compound & method & remark & relaxation-time-normalized electrical conductivity of the undoped crystal at 600 K [×10¹⁸ per Ω m s] & relaxation-time-normalized electrical conductivity of the undoped crystal at 900 K [×10¹⁸ per Ω m s] \\
\hline
sulvanite-type copper vanadium telluride & r²SCAN+SOC & The undoped crystal's own electrons and holes change the coefficient by 10 μV/K or more up to 10¹⁸ per cm³ at 600 K and up to 10¹⁹ at 900 K, and the second set's often at heavier doping and lower temperature too. Those values hang on the gap, and on giving electrons and holes the same relaxation time. r2SCAN usually makes a gap too narrow. HSE06 gives these bands a gap of 1.00 eV & 0.028 & 0.41 \\